Calculated properties

Q: What does r²SCAN with spin–orbit coupling give for conduction-band electrons in CuPtAsS₂ (space group #36) (remark: The undoped crystal's own electrons and holes change the coefficient by 10 μV/K or more up to 10²⁰ per cm³ at 300 K, up to 10²⁰ at 600 K and up to 10²¹ at 900 K, and the second set's often at heavier doping and lower temperature too. Those values hang on the overlap, and on giving electrons and holes the same relaxation time. r2SCAN can close a real gap. HSE06 gives these bands a gap of 0.43 eV)?
A: The Seebeck coefficient α for a doping density of 1e+18/cm³ at 600 K is -42 μV/K, the Seebeck coefficient α for a doping density of 1e+19/cm³ at 600 K is -47 μV/K, the Seebeck coefficient α for a doping density of 1e+20/cm³ at 600 K is -90 μV/K and the Seebeck coefficient α for a doping density of 1e+21/cm³ at 600 K is -103 μV/K.

Q: What does HSE06 with spin–orbit coupling give for electrons in In2GeS (space group I-42d)?
A: The Seebeck coefficient α for a doping density of 1e+18/cm³ at 600 K is -233 μV/K and the Seebeck coefficient α for a doping density of 1e+19/cm³ at 600 K is -90 μV/K.

Task: estimate the r²SCAN with spin–orbit coupling result for conduction-band electrons in CuZn₂GaTe₄ (space group #121) (remark: The undoped crystal's own electrons and holes change the coefficient by 10 μV/K or more up to 10¹⁸ per cm³ at 900 K, and the second set's often at heavier doping and lower temperature too. Those values hang on the gap, and on giving electrons and holes the same relaxation time. r2SCAN usually makes a gap too narrow. HSE06 gives these bands a gap of 1.54 eV).
Answer: Seebeck coefficient α for a doping density of 1e+18/cm³ at 600 K -502 μV/K, Seebeck coefficient α for a doping density of 1e+19/cm³ at 600 K -308 μV/K, Seebeck coefficient α for a doping density of 1e+20/cm³ at 600 K -145 μV/K and Seebeck coefficient α for a doping density of 1e+21/cm³ at 600 K -65 μV/K

Task: estimate the HSE06 with spin–orbit coupling result for electrons in BaSr2Sb2 (space group P-3m1).
Answer: Seebeck coefficient α for a doping density of 1e+18/cm³ at 600 K -621 μV/K, Seebeck coefficient α for a doping density of 1e+19/cm³ at 600 K -423 μV/K, Seebeck coefficient α for a doping density of 1e+20/cm³ at 600 K -233 μV/K and Seebeck coefficient α for a doping density of 1e+21/cm³ at 600 K -88 μV/K